## Zr5Ru (space group P4/mmm), Y substituting for Zr (site 3 of 3), 1 in 20
HSE06 results
density of states within about 0.4 eV of the Fermi level: 0.836 states/eV per atom

## monoclinic PtCuAl4 (space group C2/m, #12)
HSE06 results
density of states within about 0.4 eV of the Fermi level: 0.289 states/eV per atom